Calculated properties

compound & symmetry & system & method & remark & result \\
\hline
OH⁻ attack on a Si(GeH$_{3}$)(OH)$_{2}$-GeH$_{3}$ cluster representing SiGe with Si–Ge bond rupture in aqueous medium & - & without additional explicit water molecules, etchant 1 mol L⁻¹, associative route & PBE0-D3(BJ)/SMD//B3LYP-D4 & this method missed its lab check; with so few waters the barrier may be far off; ωB97M-V's barriers for Ge and SiGe are far above those from measured etch rates & Gibbs energy barrier at 25 °C (largest rise from the reactants or any minimum reached first) 60.5 kJ/mol; log10 of the Eyring rate per bond in s⁻¹ (25 °C, 1 mol/L of etchant) 2.2 \\
SiTi & Pnma & diffusion of interstitial helium, at the highest-energy saddle point for 3D diffusion, He coordinated by 1 Ti and 1 Si & DFT-r2SCAN & - & shortest He-Ti distance 1.62 Å; shortest He-Si distance 2.01 Å; distance of He from the nearest ideal Ti site 1.16 Å; length of He's hop 3.40 Å \\
Ti2AlN & P63/mmc & interstitial Pd & DFT-r2SCAN & not checked against measurements & solution energy (against bulk Pd) 0.73 eV \\
clean β-Si$_{3}$N$_{4}$(10-10) surface & - & surface Si atom (bonded to 3 N, and to Cl of the adsorbate; 0.4 Å above the adsorbate-free surface's top heavy atom) beside reacted HCl (split into Cl (on Si) and H (on N)), θ = 0.76 nm⁻² & HSE06 ΔSCF on r²SCAN+rVV10 geometries & its lab check passed, but had no case like this; other products may be lower & core-level Si 2p3/2 binding energy (from the vacuum level of the adsorbate-free surface, calibrated to one measured line) 108.16 eV; core-level Si 2p3/2 binding-energy shift (relative to the substrate's own line) 0.72 eV \\
double-layer WSi$_{2}$N$_{4}$ with no interlayer rotation and AbBcBbA BcCaCcB stacking order & - & -4% in-plane biaxial strain, sites labeled bottom to top, uppercase for anions and lowercase for cations & rev-vdW-DF2 with spin-orbit coupling & not checked against measurements & mean electrostatic potential at the upper layer's atoms minus the lower's 84.9 mV \\
individual Al adatom on Ta(110) at +1.5% (tensile) in-plane biaxial strain & - & - & r²SCAN+rVV10 & this method missed its lab check on metal adatoms & adsorption energy from the free atom (negative if bound) -4.050 eV \\
amorphous In-Ga oxide (In:Ga = 3:1) & - & O atom (neighbours Ga at 1.93 Å (which has 4 O), In at 2.14 Å (4 O), Ga at 2.22 Å (5 O), In at 2.24 Å (5 O)), defect-free, quenched sample 7 & DFT-r2SCAN & not checked against measurements; a learned potential made the glass & initial-state O 1s binding-energy shift (relative to its element's mean in the defect-free film) 0.54 eV \\
gaseous BF3(thf) & - & name: trifluoro(tetrahydrofuran)boron & G0W0@ωB97X-D3(BJ)//ωB97X-D3(BJ) & - & binding energy of occupied level 13 (counted from the highest, with levels of like energy grouped) 18.5 eV; binding energy of occupied level 14 (counted from the highest, with levels of like energy grouped) 18.6 eV; binding energy of occupied level 15 (counted from the highest, with levels of like energy grouped) 19.7 eV \\
zircon-type O$_{4}$SiZr & - & substitutional niobium on the zirconium site & DFT-HSE06 & the carriers may be the host's own; a charge may not be stable; this method missed its lab check & lowest stable charge -1 e \\
α-cristobalite SiO$_{2}$(101) with 4.9 × 10¹⁴ NH$_{2}$ cm⁻² & - & etch step (*O)3Si(OH) + H2O(g) + H2O(g) → (*O)2Si(OH)2 + *OH + H2O(g) (H2O breaking the Si-O back bond, with a second H2O as the proton's relay), simulation cell of 1.63 nm² & HSE06-D3(BJ)//r²SCAN+rVV10 & not checked against measurements; the surface is metastable, as it has a lower form & co-adsorption energy of both molecules before reaction (negative if bound) -1.16 eV; reaction energy (from the separated reactants to the separated products) 0.54 eV; reaction energy (from the separated reactants to the separated products, at the best site found) -0.02 eV; reaction energy (from the separated reactants to the adsorbed products, before desorption) 0.21 eV \\
TiN & Fm-3m & ordered alloy with Mn on 1 of 8 Ti sites, neutral Ti7MnN8 cell of symmetry Fm-3m, in tension along [100], other stresses relaxed & DFT-r2SCAN & - & shortest Mn-N distance (among the unstrained crystal's neighbours, at the highest stress) 2.09 Å; longest Mn-N distance (among the unstrained crystal's neighbours, at the highest stress) 2.59 Å; shortest Ti-N distance (among the unstrained crystal's neighbours, at the highest stress) 2.05 Å; longest Ti-N distance (among the unstrained crystal's neighbours, at the highest stress) 2.44 Å \\
single V atom on freestanding monolayer 1H-MoSe$_{2}$ with one Mo and three adjacent Se atoms removed from the upper face & - & adatom arriving from the upper side, at its relaxed position, 77-atom periodic layer & HSE06+rVV10 on r²SCAN+rVV10 geometries & - & highest filled level relative to the vacuum (on the atom's side) -5.70 eV; lowest empty level relative to the vacuum (on the atom's side) -4.62 eV \\
Mo & Im-3m & ordered alloy with As substituting for 1 of 16 Mo atoms, charge-neutral Mo$_{15}$As cell with Pm-3m symmetry, uniaxial tensile loading along [100], all other stress components relaxed to zero & DFT-r2SCAN & - & volume change (at 1% tensile strain) 0.4 %; volume change (at 2.5% tensile strain) 1.0 %; volume change (at 5% tensile strain) 2.0 %; volume change (at 7.5% tensile strain) 3.0 %; volume change (at 10% tensile strain) 3.8 %; volume change (at 12.5% tensile strain) 4.4 % \\
Zn on Ta's site in amorphous Ta39Al14N47 & - & mean over sites & PBEsol on r²SCAN geometries & not checked against measurements; a learned potential made the glass; only 2 sites gave a value; sites were chosen for an easy hop of the host's atom & binding energy to a neighbouring Ta vacancy (positive if they attract) 0.05 eV; barrier to hop into a neighbouring Ta vacancy 0.31 eV; activation energy of the vacancy hop relative to Ta's own (barrier difference less binding) -1.73 eV \\
monoclinic ZrO2 & P21/c & Co on Zr's site, charge 0, spin 5/2, about C1 symmetry, nucleus: O with 1 Co at 1.84 Å and 2 Zr at 2.11 to 2.18 Å, 1.84 Å from the atom with the most spin & DFT-HSE06 & - & isotropic ¹⁷O hyperfine coupling a -17.3 MHz; axial ¹⁷O hyperfine coupling b (A∥ = a + 2b) 3.39 MHz; quadrupole coupling eQVzz/h of ¹⁷O -1.81 MHz; field-gradient asymmetry η 0.87; net spin on the atom (in its Voronoi cell) 0.311 electrons; net s spin on the atom (in its PAW sphere) 0.012 electrons \\
surface reaction HfH(NH)F_ads → HfHF_ads + NH_ads at the Hf/N-terminated (100) surface of HfN & - & - & rev-vdW-DF2 & this method puts whole depositions too far uphill & reaction energy (each species adsorbed separately) 1.84 eV \\